First-principles data

compound & symmetry & system & functional & result & lab value \\
\hline
Sr$_{5}$MgO$_{6}$ & C2/m & +3% biaxial strain in the (100) plane, other dimensions held & r2SCAN+D3(BJ)-ATM & lowest zone-center optical phonon frequency (negative if imaginary) -137.9 cm^-1; direction-averaged optical dielectric constant 3.527; long-wavelength refractive index n$_{∞}$ averaged over polarisation directions 1.878 & - \\
laitakarite (Bi$_{4}$Se$_{3}$) & - & +1% biaxial strain in the (0001) plane & SevenNet-0+D3(BJ) (machine-learned potential) & lowest zone-center optical phonon frequency (negative if imaginary) 31.75 cm^-1 & - \\
ScIn$_{2}$Al & P4/mmm & - & HSE06 hybrid DFT & lowest zone-center optical phonon frequency (negative if imaginary) 90.40 cm^-1 & - \\
In$_{2}$Al$_{2}$PAs$_{3}$ & P$\bar{4}$m2 & +2% biaxial strain in the (110) plane, other dimensions held & PET-MAD-S 1.6+D3(BJ) (machine-learned potential) & lowest zone-center optical phonon frequency (negative if imaginary) 61.63 cm^-1 & - \\
Mg$_{2}$SrS$_{3}$ & P$\bar{3}$m1 & - & DFT-LDA & lowest zone-center optical phonon frequency (negative if imaginary) 108.5 cm^-1; direction-averaged optical dielectric constant 5.567; long-wavelength refractive index n$_{∞}$ averaged over polarisation directions 2.360; extraordinary minus ordinary refractive index 0.031 & - \\
C15 TiCr$_{2}$ & - & -3% biaxial strain in the (001) plane & HSE06 hybrid DFT & lowest zone-center optical phonon frequency (negative if imaginary) 238.7 cm^-1 & - \\
MgZr$_{2}$Al & P4/mmm & - & optPBE-vdW & lowest zone-center optical phonon frequency (negative if imaginary) 153.4 cm^-1 & - \\
SrGeS2 & R-3m & - & DFT (PBEsol) & lowest zone-center optical phonon frequency (negative if imaginary) 28.72 cm^-1 & - \\
Cs$_{2}$MoOF$_{5}$ & I4mm & -1.2% biaxial strain in the (001) plane & PET-OMat-S+D3(BJ) (machine-learned potential) & lowest zone-center optical phonon frequency (negative if imaginary) 51.73 cm^-1 & - \\
NbRh2Cu & Fm-3m & - & HSE06 hybrid DFT & lowest zone-center optical phonon frequency (negative if imaginary) 180.4 cm^-1 & - \\
Ca$_{4}$As$_{2}$HBr & R$\bar{3}$m & - & r2SCAN meta-GGA & lowest zone-center optical phonon frequency (negative if imaginary) 52.19 cm^-1; direction-averaged optical dielectric constant 5.790; long-wavelength refractive index n$_{∞}$ averaged over polarisation directions 2.406 & - \\
Zr$_{2}$TiCu & P4/mmm & +3% biaxial strain in the (100) plane & SevenNet-0 (machine-learned potential) & lowest zone-center optical phonon frequency (negative if imaginary) 90.73 cm^-1 & - \\
Cs5K3S2Se2 & Cm & +1.2% uniaxial strain along [100] & DFT (PBEsol) & lowest zone-center optical phonon frequency (negative if imaginary) 34.83 cm^-1; direction-averaged optical dielectric constant 3.546; long-wavelength refractive index n$_{∞}$ averaged over polarisation directions 1.883 & - \\
Zr$_{3}$S$_{3}$SeTe$_{2}$ & Cm & - & r2SCAN+D3(BJ) & lowest zone-center optical phonon frequency (negative if imaginary) 45.24 cm^-1 & - \\
V2Pd8NiRu & C2/m & - & PET-OMat-S (machine-learned potential) & lowest zone-center optical phonon frequency (negative if imaginary) -67.58 cm^-1 & - \\
barium titanium trisulfide & R$\bar{3}$c & - & DFT (PBEsol) & lowest zone-center optical phonon frequency (negative if imaginary) -78.49 cm^-1 & - \\
YPd$_{2}$Ga & P6$_{3}$/mmc & at 9 GPa & DFT (PBEsol) & lowest zone-center optical phonon frequency (negative if imaginary) 76.77 cm^-1 & - \\
Y$_{3}$ScO$_{6}$ & R$\bar{3}$ & +2% uniaxial strain along [11-20], other dimensions held & DFT (PBEsol) & lowest zone-center optical phonon frequency (negative if imaginary) 104.0 cm^-1; direction-averaged optical dielectric constant 4.189; long-wavelength refractive index n$_{∞}$ averaged over polarisation directions 2.047 & - \\
TiSi2-type RuAl$_{2}$ & - & +0.75% uniaxial strain along [010] & DFT (PBEsol) & lowest zone-center optical phonon frequency (negative if imaginary) 133.8 cm^-1 & - \\
Pd$_{5}$Pt & P4/mmm & - & r2SCAN meta-GGA & lowest zone-center optical phonon frequency (negative if imaginary) 60.84 cm^-1 & - \\
InGa$_{2}$AlAs$_{4}$ & I$\bar{4}$2m & - & rVV10 & lowest zone-center optical phonon frequency (negative if imaginary) 64.23 cm^-1 & - \\
tetragonal potassium azide & - & - & r2SCAN+D3(BJ) & lowest zone-center optical phonon frequency (negative if imaginary) 107.9 cm^-1; direction-averaged optical dielectric constant 2.514; long-wavelength refractive index n$_{∞}$ averaged over polarisation directions 1.586; extraordinary minus ordinary refractive index -0.226 & electronic permittivity 2.3, size of the birefringence 0.14 (at 589 nm, approximate value) \\
orthorhombic silicon(IV) selenide & Ibam & at 2 GPa & rev-vdW-DF2 & lowest zone-center optical phonon frequency (negative if imaginary) 72.97 cm^-1; directionally averaged lattice thermal conductivity κ$_{L}$ at 300 K 5.344 W m⁻¹ K⁻¹; isotropic average of the lattice thermal conductivity tensor at 300 K in the absence of isotopic disorder 5.604 W m⁻¹ K⁻¹ & - \\
Ag$_{2}$CuAsTe$_{4}$ & I$\bar{4}$ & - & r2SCAN meta-GGA & lowest zone-center optical phonon frequency (negative if imaginary) 24.57 cm^-1 & - \\